DFT results

r2SCAN+U run on NiO9Os2Sr3 in P-3m1 finished: Ni 3d PDOS per atom integrated over occupied states = 8.1, occupied Ni 3d band center relative to the valence band maximum = -4.02 eV, Os 5d PDOS per atom integrated over occupied states = 5.3, occupied Os 5d band center relative to the valence band maximum = -4.87 eV, O 2p PDOS per atom integrated over occupied states = 5.1, occupied O 2p band center relative to the valence band maximum = -4.06 eV
r2SCAN+rVV10 run on C16H8Cl2N6NiO4 in P-1 finished: Ni 3d PDOS per atom integrated over occupied states = 8.3, occupied Ni 3d band center relative to the valence band maximum = -1.61 eV, C 2p PDOS per atom integrated over occupied states = 2.4, occupied C 2p band center relative to the valence band maximum = -5.99 eV, O 2p PDOS per atom integrated over occupied states = 4.5, occupied O 2p band center relative to the valence band maximum = -4.43 eV
r2SCAN+U run on bismuth ferrite in R-3c finished: O 2p PDOS per atom integrated over occupied states = 5.1, occupied O 2p band center relative to the valence band maximum = -2.78 eV
r²SCAN run on BaCeCs2O4 in P2/m finished: Ce 4f PDOS per atom integrated over occupied states = 0.9, occupied Ce 4f band center relative to the valence band maximum = -0.67 eV, O 2p PDOS per atom integrated over occupied states = 5.0, occupied O 2p band center relative to the valence band maximum = -1.06 eV
r2SCAN+U run on Ba2MgMo4O28P8 in P1 finished: O 2p PDOS per atom integrated over occupied states = 4.9, occupied O 2p band center relative to the valence band maximum = -5.19 eV
r²SCAN run on NbV3W4 in P4/mmm finished: Nb 4d PDOS per atom integrated over occupied states = 4.4, barycentre of the filled part of the Nb 4d band referenced to the Fermi energy = -2.34 eV, V 3d PDOS per atom integrated over occupied states = 3.9, barycentre of the filled part of the V 3d band referenced to the Fermi energy = -1.55 eV, W 5d PDOS per atom integrated over occupied states = 5.0, barycentre of the filled part of the W 5d band referenced to the Fermi energy = -2.12 eV
r2SCAN+rVV10 run on Bi3Se6Te in P21/m finished: Se 4p PDOS per atom integrated over occupied states = 4.5, barycentre of the filled part of the Se 4p band referenced to the Fermi energy = -3.06 eV
r²SCAN run on Ba7Ge(BO3)6 in R-3 finished: B 2p PDOS per atom integrated over occupied states = 1.1, occupied B 2p band center relative to the valence band maximum = -3.88 eV, O 2p PDOS per atom integrated over occupied states = 5.1, occupied O 2p band center relative to the valence band maximum = -2.30 eV
r²SCAN run on N8Sc4Ta3Ti in R-3m finished: N 2p PDOS per atom integrated over occupied states = 4.2, barycentre of the filled part of the N 2p band referenced to the Fermi energy = -5.47 eV
r2SCAN+rVV10 run on Ce2AmBi3 in P-3m1 finished: Bi 6s PDOS per atom integrated over occupied states = 1.6, barycentre of the filled part of the Bi 6s band referenced to the Fermi energy = -10.04 eV, Bi 6p PDOS per atom integrated over occupied states = 3.6, barycentre of the filled part of the Bi 6p band referenced to the Fermi energy = -1.50 eV
r²SCAN run on Ba2AgGa4Si3 in P-4m2 finished: Ba 5p PDOS per atom integrated over occupied states = 5.9, barycentre of the filled part of the Ba 5p band referenced to the Fermi energy = -13.82 eV, Ag 4d PDOS per atom integrated over occupied states = 9.8, barycentre of the filled part of the Ag 4d band referenced to the Fermi energy = -5.21 eV, Ga 4s PDOS per atom integrated over occupied states = 1.3, barycentre of the filled part of the Ga 4s band referenced to the Fermi energy = -6.51 eV
r²SCAN run on O8RuTi3 in Immm finished: Ti 3d PDOS per atom integrated over occupied states = 1.9, barycentre of the filled part of the Ti 3d band referenced to the Fermi energy = -5.19 eV, Ru 4d PDOS per atom integrated over occupied states = 5.8, barycentre of the filled part of the Ru 4d band referenced to the Fermi energy = -3.97 eV, O 2p PDOS per atom integrated over occupied states = 4.9, barycentre of the filled part of the O 2p band referenced to the Fermi energy = -4.48 eV
r²SCAN run on IrNi4Sc5 in P4/mmm finished: Sc 3d PDOS per atom integrated over occupied states = 1.9, barycentre of the filled part of the Sc 3d band referenced to the Fermi energy = -2.36 eV, Ni 3d PDOS per atom integrated over occupied states = 8.9, barycentre of the filled part of the Ni 3d band referenced to the Fermi energy = -2.10 eV, Ir 5d PDOS per atom integrated over occupied states = 8.1, barycentre of the filled part of the Ir 5d band referenced to the Fermi energy = -3.14 eV
r²SCAN run on potassium tetrasilicate in P-1 finished: K 3p PDOS per atom integrated over occupied states = 6.0, occupied K 3p band center relative to the valence band maximum = -11.00 eV, Si 3p PDOS per atom integrated over occupied states = 0.9, occupied Si 3p band center relative to the valence band maximum = -5.10 eV, O 2p PDOS per atom integrated over occupied states = 5.2, occupied O 2p band center relative to the valence band maximum = -3.07 eV
r²SCAN run on Pd6PtTa in I4/mmm finished: Ta 5d PDOS per atom integrated over occupied states = 3.6, barycentre of the filled part of the Ta 5d band referenced to the Fermi energy = -3.82 eV, Pd 4d PDOS per atom integrated over occupied states = 9.3, barycentre of the filled part of the Pd 4d band referenced to the Fermi energy = -2.88 eV, Pt 5d PDOS per atom integrated over occupied states = 8.9, barycentre of the filled part of the Pt 5d band referenced to the Fermi energy = -3.94 eV
r²SCAN run on AuBiPd2 in Fm-3m finished: Bi 6p PDOS per atom integrated over occupied states = 3.1, barycentre of the filled part of the Bi 6p band referenced to the Fermi energy = -4.12 eV
r2SCAN+rVV10 run on Cl3IrSr4 in P2/c finished: Ir 5d PDOS per atom integrated over occupied states = 8.9, barycentre of the filled part of the Ir 5d band referenced to the Fermi energy = -1.99 eV, Cl 3p PDOS per atom integrated over occupied states = 5.8, barycentre of the filled part of the Cl 3p band referenced to the Fermi energy = -6.68 eV
r2SCAN+U run on B4Bi2Cu5O14 in P-1 finished: Bi 6s PDOS per atom integrated over occupied states = 1.7, occupied Bi 6s band center relative to the valence band maximum = -8.55 eV, Bi 6p PDOS per atom integrated over occupied states = 1.4, occupied Bi 6p band center relative to the valence band maximum = -3.57 eV, Cu 3d PDOS per atom integrated over occupied states = 9.2, occupied Cu 3d band center relative to the valence band maximum = -3.30 eV
r²SCAN run on AlCa2Ge3Pt4 in P-4m2 finished: Pt 5d PDOS per atom integrated over occupied states = 9.1, barycentre of the filled part of the Pt 5d band referenced to the Fermi energy = -3.99 eV, Al 3p PDOS per atom integrated over occupied states = 2.2, barycentre of the filled part of the Al 3p band referenced to the Fermi energy = -3.81 eV, Ge 4s PDOS per atom integrated over occupied states = 1.5, barycentre of the filled part of the Ge 4s band referenced to the Fermi energy = -9.35 eV
r²SCAN run on ScZnZr2 in Immm finished: Sc 3d PDOS per atom integrated over occupied states = 1.9, barycentre of the filled part of the Sc 3d band referenced to the Fermi energy = -1.38 eV, Zr 4d PDOS per atom integrated over occupied states = 3.3, barycentre of the filled part of the Zr 4d band referenced to the Fermi energy = -1.51 eV, Zn 3d PDOS per atom integrated over occupied states = 9.9, barycentre of the filled part of the Zn 3d band referenced to the Fermi energy = -7.35 eV
r²SCAN run on Cr3Li2N6Pa in C2/m finished: N 2p PDOS per atom integrated over occupied states = 4.0, barycentre of the filled part of the N 2p band referenced to the Fermi energy = -3.45 eV
r²SCAN run on Pd3SnSr2 in R-3m finished: Pd 4d PDOS per atom integrated over occupied states = 9.5, barycentre of the filled part of the Pd 4d band referenced to the Fermi energy = -3.07 eV, Sn 5s PDOS per atom integrated over occupied states = 1.5, barycentre of the filled part of the Sn 5s band referenced to the Fermi energy = -8.03 eV, Sn 5p PDOS per atom integrated over occupied states = 3.4, barycentre of the filled part of the Sn 5p band referenced to the Fermi energy = -2.87 eV
r²SCAN run on AlFe6Y12 in Im-3 finished: Y 4d PDOS per atom integrated over occupied states = 2.1, barycentre of the filled part of the Y 4d band referenced to the Fermi energy = -1.43 eV, Fe 3d PDOS per atom integrated over occupied states = 6.8, barycentre of the filled part of the Fe 3d band referenced to the Fermi energy = -2.23 eV, Al 3p PDOS per atom integrated over occupied states = 2.7, barycentre of the filled part of the Al 3p band referenced to the Fermi energy = -1.43 eV
r²SCAN run on Zr3Bi2Te in Cmcm finished: Zr 4d PDOS per atom integrated over occupied states = 3.2, barycentre of the filled part of the Zr 4d band referenced to the Fermi energy = -2.06 eV, Bi 6s PDOS per atom integrated over occupied states = 1.7, barycentre of the filled part of the Bi 6s band referenced to the Fermi energy = -11.35 eV, Bi 6p PDOS per atom integrated over occupied states = 3.5, barycentre of the filled part of the Bi 6p band referenced to the Fermi energy = -3.08 eV